Calculated properties

Q: What does revTPSS give for Ta3W (Immm)?
A: The volume is 17.1 Å3/atom.

Task: estimate the r²SCAN result for a neutral V_W center in WRu2 (Cmcm) (μ_W at the W-rich limit).
Answer: E_form 2.65 eV

Task: estimate the r²SCAN result for chalcopyrite AgInS2 (I-42d).
Answer: formation energy -0.58 eV atom⁻¹

Q: What does r²SCAN give for Ga2SiTe (I-42d)?
A: The minimum site-exchange energy of two unlike atoms is 0.66 eV.

Q: What does the study of a defect (r²SCAN, against HSE06's band edges) give for a Te_Hf center in HfTaN3 (Pnma)?
A: The formation energy of the defect with the Fermi level at mid-gap, under growth conditions that favour it is 5.62 eV and the E_form (lowest-energy defect site, midgap EF, growth conditions favouring the defect) is 5.62 eV.

Q: What does r²SCAN give for Ti4V2Ge5 (Ibam)?
A: The volume is 15.1 Å3/atom.

Q: What does r²SCAN give for Pd5Si(011) (C2/m)?
A: The work function is 4.78 eV.

Q: What does HSE give for Sc2CSe (R-3m)?
A: The formation energy is -1.34 eV atom⁻¹.

Task: estimate the r²SCAN result for interstitial B in L12 Cu3Al (Pm-3m) (remark: sensitive to the k-mesh).
Answer: binding energy of an extra boron atom to the host lattice -1.72 eV

Task: estimate the HSE result for La11InGa20O48 (F222).
Answer: theoretical direct band gap 4.62 eV, theoretical E_gap with SO coupling 4.61 eV, ρ_calc 6.30 g/cm³ and signed distance to the hull of all other phases (positive above) 10 meV per atom

Q: What does r²SCAN give for InAsTe3 (P21/c)?
A: The formation energy is -0.13 eV atom⁻¹.

Q: What does r²SCAN give for Heusler Co2TiSi(211)?
A: The work function is 3.88 eV.